First-principles data

compound; symmetry; system; functional; remark; result
c-Si; -; C–N defect pair (C_Si–N_i), net spin 1 μB at charge 0 and 0 μB at charge -1; HSE; -; "transition level above valence band (0/-1) 0.98 eV; transition level below conduction band (0/-1) 0.16 eV"
polar orthorhombic (Pca21) Hf0.5Zr0.5O2 with Y on 12.5% of the cation sites and compensating vacancies on 3.12% of the O sites; -; clamped to the polar phase's (001) plane at +2% biaxial strain, in its own lowest orientation, one quasi-random Hf14Zr14Y4O62 cell; r2SCAN+rVV10; not checked against measurements; "shortest edge of the pseudocubic cell 5.022 Å; middle edge of the pseudocubic cell 5.181 Å; longest edge of the pseudocubic cell 5.360 Å"
adatom of H on free-standing monolayer ZrNCl (β); -; -; rev-vdW-DF2; -; most stable charge with Fermi level in mid gap 1 e
Ca-site-substituted CaTiO3 in the perovskite structure (1 Pb per 8 f.u.); -; stress-free, space group Pm, pseudocubic axes a ≤ b ≤ c, single domain at 0 K and fixed strain; r2SCAN+rVV10 with PBEsol's Born charges and ε∞; "this method missed its lab check; the perovskite cell's tilts and polarity may come from its cation order; the cell is polar, so this may be a frozen ferroelectric's response; r2SCAN+rVV10 overestimates undoped CaTiO3's permittivity"; "lowest principal static permittivity 153; middle principal static permittivity 292; highest principal static permittivity 355"
4H-SiC(0001), with one OH on each top Si atom; -; "F atom (in F5W; bonded to W; accepting an H bond from O; one of 4 alike) of the adsorbed product of the step O-H* + WF6 → O-WF5* + HF, coverage 1.02 per nm²"; r2SCAN ΔSCF on r2SCAN+rVV10 geometries; "not checked against measurements; an idealized termination; the product may have lower forms; less sure, as electrons probably drifted into a level that the hole pulls down"; "core-level F 1s binding-energy shift (relative to F bonded to W in gaseous WF6) -2.53 eV; final-state (screening) part of the F 1s shift (relative to F bonded to W in gaseous WF6) -1.41 eV"
C on Ga's site with added H near the interface of Al2O3 on cation-terminated In0.5Ga0.5As(001); -; 2.9 Å into the In0.5Ga0.5As from interface 1, the upper cation-terminated (001) face of In0.5Ga0.5As against Al2O3; HSE; one site in one model; "net spin moment (charge state +1) 1 μB; largest Hirshfeld spin of one atom, on As (charge state +1) 0.60 μB"
monoclinic ZrO2; -; Ga–Sc defect pair (Ga_Zr–Sc_Zr), charge -1, spin 1/2, about C1 symmetry, nucleus: Zr with 7 O at 2.05 to 2.28 Å, 2.28 Å from the atom with the most spin; HSE; "this charge is never the stable one; the isotropic part is numerically unsure by about 3 MHz; the isotropic part lacks core polarization"; isotropic ⁹¹Zr hyperfine coupling a 9.93 MHz
B4 ZnO; -; F–H defect pair (F_O–H_i), net spin 1 μB at charge +1 and 0 μB at charge 0; HSE; "one charge is never the lowest (negative U); the pair isn't bound at some charges; one vibration describes it poorly; such barriers missed their lab check, and real ones can be far lower"; "classical capture barrier from the configuration-coordinate curves (electron capture at charge +1) 0.01 eV; Marcus capture barrier (electron capture at charge +1) 0.01 eV; Marcus capture barrier (hole capture at charge 0) 0.00 eV"
a-GaZnO (Ga:Zn = 1:2); -; "Zn atom (bonded to 5 O; 2.42 Å from the defect) at an O vacancy holding one H (charge -1; as H on metal; the missing O was bonded to 1 Ga and 3 Zn; nearest metals Zn at 1.7 Å, Ga at 1.9 Å, Zn at 1.9 Å, Zn at 2.0 Å and Zn at 3.5 Å)"; LAK on r2SCAN geometries; "such values missed their lab check; a learned potential made the glass; it may ionize in a larger cell; metals trap two of the electrons, and in HSE06 such forms are almost never as stable as charge +1"; quadrupole coupling C_Q of ⁶⁷Zn 15.5 MHz
amorphous In-Ga-Zn oxide (In:Ga:Zn = 2:3:1); -; "Ga atom (bonded to 4 O; 3.51 Å from the defect) at an O vacancy (charge +2; the missing O was bonded to 2 In and 2 Ga; nearest metals Ga at 2.2 Å, In at 2.4 Å, In at 2.5 Å, Ga at 3.0 Å and Ga at 3.3 Å)"; HSE06 on r2SCAN geometries; "such values missed their lab check; a learned potential made the glass"; quadrupole coupling C_Q of ⁷¹Ga 23.3 MHz
(101) surface of α-cristobalite SiO2 with a single-silanol density of 4.9 nm⁻²; -; "surface O atom (bonded to H and Si, and to Ga of the adsorbate; donating an H bond to O; 0.1 Å below the adsorbate-free surface's top heavy atom) beside intact adsorbed GaBr3, coverage 0.61 per nm²"; PBEsol ΔSCF on r2SCAN+rVV10 geometries; its lab check passed, but had no case like this; "core-level O 1s binding energy (from the vacuum level of the adsorbate-free surface, calibrated to one measured line) 539.38 eV; core-level O 1s binding-energy shift (relative to the substrate's own line) 1.43 eV"
HfI3 adsorbed on HfN(100) exposing both Hf and N atoms; -; -; r2SCAN+rVV10//rev-vdW-DF2; the same calculation in rev-vdW-DF2 missed its lab check; "adsorption energy (negative if bound) -5.15 eV; formation energy (against Hf(s), HI(g) and H2(g)) -7.54 eV"
non-crystalline Ga2O3; -; O atom (bonded to 3 Ga at 1.86 to 2.00 Å), defect-free, quenched sample 7; HSE06 on r2SCAN geometries; "such values missed their lab check; a learned potential made the glass"; quadrupole coupling C_Q of ¹⁷O 6.46 MHz
HfSiO4; I41/amd; Si on Hf's site next to Y on Hf's site, charge -1, Cs symmetry; r²SCAN; -; "mean distance from Si to 4 O neighbours (for the defect's Si, 96-site cell, one k-point) 1.765 Å; net spin moment 0 μB"
a-InGaO (In:Ga = 1:5); -; "O atom (of a hydroxyl; neighbours Ga at 1.89 Å (which has 4 O), Ga at 2.03 Å (6 O); H at 0.974 Å; 0.97 Å from the defect) at interstitial H (charge +1; as a hydroxyl; nearest metals Ga at 2.3 Å, Ga at 2.5 Å, Ga at 2.5 Å, Ga at 2.7 Å and Ga at 3.2 Å)"; r2SCAN ΔSCF; "a learned potential made the glass; without the cell's charged background, about 0.2 eV higher per unit of positive charge"; core-level O 1s binding-energy shift (relative to its element's mean in the defect-free film) 1.52 eV
anatase TiO2; -; Al–H defect pair (Al_Ti–H_i), charge +1, spin 1/2, about Cs symmetry, nucleus: O with 1 Al at 1.92 Å and 2 Ti at 1.92 to 1.97 Å, 2.63 Å from the atom with the most spin, mean of 2 alike; DD-PBE0 on HSE06 geometries; a lower, rearranged state exists; "isotropic ¹⁷O hyperfine coupling a -9.78 MHz; axial ¹⁷O hyperfine coupling b (A∥ = a + 2b) -7.63 MHz; quadrupole coupling eQVzz/h of ¹⁷O -1.58 MHz; net spin on the atom (in its Voronoi cell) 0.044 electrons"
bixbyite In2O3; -; C–Ga defect pair (C_O–Ga_In), charge +4, C1 symmetry, local vibrational mode: the highest of 3 found about its light atoms, an asymmetric O-C-O stretch; RPBE at r2SCAN's lattice; "its lab check passed, but had no case like this; the defect has a further local mode, which wasn't calculated"; harmonic wavenumber 1449 cm-1
(110) surface of molybdenum with a 2×1 superstructure of oxygen in threefold hollows at half-monolayer coverage; -; "C atom (in C6H18HfN3; bonded to 3 H and N; one of 6 alike) of reacted Hf(NMe2)4 (split into C6H18HfN3 (on Mo and O) and C2H6N (on Mo)), coverage 0.89 per nm²"; RPBE ΔSCF on r2SCAN+rVV10 geometries; "not checked against measurements; other products may be lower"; core-level C 1s binding-energy shift (relative to C bonded to 3 H and N in gaseous Hf(NMe2)4, a mean over 8 such atoms, after adding the adsorbate-free surface's work function) -0.68 eV
hydroxylated m-HfO2(-111) (2.3 terminal OH nm⁻², 2.3 bridging OH nm⁻²); -; reaction Fe(CO)5 → Fe(CO)4* + CO (neutral ligand's displacement), 1.31 nm² cell; transition-state theory on RPBE//r2SCAN+rVV10; not checked against measurements; "log10 of the rate of crossing the barrier in s⁻¹ (from the gas at 1 Torr, per free site, 100 °C) -27.6; log10 of the rate of crossing the barrier in s⁻¹ (from the gas at 1 Torr, per free site, 200 °C) -21.7; log10 of the rate of crossing the barrier in s⁻¹ (from the gas at 1 Torr, per free site, 300 °C) -17.9; log10 of the rate of crossing the barrier in s⁻¹ (from the gas at 1 Torr, per free site, 400 °C) -15.1"
B3 AlP; -; Ca substitutional on Al (Ca_Al), in the growth that favours it most, with chemical potentials relative to the elements of -2.4 eV for Ca and -1.25 eV for Al; r2SCAN with HSE06 band edges + a polaron self-interaction correction; not checked against measurements; formation energy with Fermi level at valence band top (charge 0) 2.72 eV
Cu; Fm-3m, No. 225; periodically ordered alloy containing 1 Ge_Cu per 16 Cu lattice sites, neutral Cu15Ge cell of symmetry Im-3m; RPBE; -; mean lattice constant a (of the host's cell) 3.694 Å
gas-phase dissociation triaz → (CH3)2CHNNNC(CH3)2 + H; -; parent molecule: the neutral radical of the 1,3-diisopropyltriazenido ligand; CCSD(T)//ωB97X-D3(BJ); not checked against measurements; bond dissociation energy at 0 K 1.45 eV
monoclinic (P21/c) HfO2 with V on 12.5% of the cation sites and N on 6.25% of the anion sites; -; stress-free, one quasi-random Hf28V4O60N4 cell; r2SCAN+rVV10; -; "mean static permittivity (at fixed strain) 21.2; lowest principal static permittivity (at fixed strain) 18.4; middle principal static permittivity (at fixed strain) 20.9; highest principal static permittivity (at fixed strain) 24.2"
cobalt substituted for titanium at the (131) twin boundary in C54-structured TiSi2; -; most stable site, one solute atom per 0.73 nm², with a the shortest axis and c the longest; r²SCAN; -; "shortest Co-Si distance from the solute 2.35 Å; shortest Co-Ti distance from the solute 3.05 Å; Bader charge of the Co solute -0.38 e; Hirshfeld magnetic moment of the Co solute 0.00 μB; Voronoi volume of the Co solute 12.6 Å³"
adsorbate-free Rh (111) facet; -; "Cl atom (bonded to Si, and to Rh of the surface; one of 2 alike) of intact adsorbed SiMeCl3, coverage 1.01 per nm²"; r2SCAN on r2SCAN+rVV10 geometries; at best metastable, as a reacted form is lower; "Bader charge of Cl (ground state) -0.72 e; Bader charge of Cl (with the core hole, counting its charge) -0.11 e; adsorbate's gain of Bader electrons with the core hole (which overstates the charge transfer) 0.42"
AlN(0001), with three F for every four top Al atoms; -; "surface Al atom (bonded to 3 N, and to O of the adsorbate; 1.8 Å below the adsorbate-free surface's top heavy atom; Al-N 1.88 to 1.89 Å, Al-adsorbate O 1.77 Å) beside intact adsorbed acetylacetone (enol), coverage 1.00 per nm²"; HSE06 ΔSCF on r2SCAN+rVV10 geometries; "its lab check passed, but had no case like this; the slab has an unscreened polarization field; the slab's own field lowers the top's lines by roughly 0.55 eV against the substrate's; its calibration, in a metal, may not carry over; a bond of the surface opens"; core-level Al 2p3/2 binding energy (from the vacuum level of the adsorbate-free surface, calibrated to one measured line) 80.07 eV
*SiH4 + *F → *SiH3 + *HF on tetragonal WSi2(112), Si-terminated, with 16.9 F/nm² preadsorbed; -; 1.24 nm² cell; r2SCAN+rVV10//rev-vdW-DF2; "not checked against measurements; the surface itself rearranges; the layer rearranges into a lower form than its reference; the layer rearranges into a higher form than its reference, and a lower one may exist; the layer has a lower arrangement that the search missed; may include a further rebuilding of the surface"; reaction energy (each species adsorbed separately) 1.19 eV
one N2 molecule on free-standing monolayer hexagonal BN with a 13-atom nanopore (the three rings meeting at one B) whose 9 rim atoms each bear a single H; -; in its physisorption well; r2SCAN+rVV10; -; "largest displacement of an atom of the sheet 0.10 Å; net spin moment 0.00 μB"
Hf0.5Zr0.5O2 with the monoclinic P21/c structure and dual cation substitution by Ge (6.25%) and Ce (6.25%); -; stress-free, one quasi-random Hf14Zr14Ge2Ce2O64 cell; r²SCAN; not checked against measurements; "shortest edge of the pseudocubic cell 5.147 Å; middle edge of the pseudocubic cell 5.149 Å; longest edge of the pseudocubic cell 5.393 Å"
a-InZnO (In:Zn = 1:5); -; "O atom (bonded to 4 Zn; 3.23 Å from the defect) at interstitial H (charge +1; as a hydroxyl; nearest metals Zn at 2.2 Å, Zn at 2.3 Å, Zn at 2.5 Å, Zn at 2.8 Å and Zn at 2.9 Å)"; HSE06 on r2SCAN geometries; "such values missed their lab check; a learned potential made the glass"; quadrupole coupling C_Q of ¹⁷O -1.71 MHz
In-Ga-Zn oxide (amorphous, 2:1:3 metal atomic ratio); -; 36 Zn atoms, defect-free, quenched sample 3; HSE06 on r2SCAN geometries; "such values missed their lab check; a learned potential made the glass"; "mean size of the quadrupole coupling C_Q of ⁶⁷Zn (over all) 23.3 MHz; mean size of the quadrupole coupling C_Q of ⁶⁷Zn (over the 31 bonded to 4 O) 22.0 MHz"
glassy Hf2Si2O5N2; -; reaction Si-O + HBr → Si-Br + H-O of one molecule with one Si-O bond, at one 1.6 Å bond picked for a low transition state and for a low product, with the attacked Si bonded to 3 O and 1 N, and the leaving O to 1 Si and 1 Hf at an angle of 137° to the bond; PBE0-D3(BJ) on r2SCAN+rVV10 geometries; "barely checked against measurements; a learned potential made the glass; probably about 0.2 eV too low, to judge by coupled cluster on molecules; the search is unsure in glasses with a metal; the highest of 2 saddles; the attacked bond doesn't fully break"; transition-state energy (relative to the free gas and the empty glass) 0.72 eV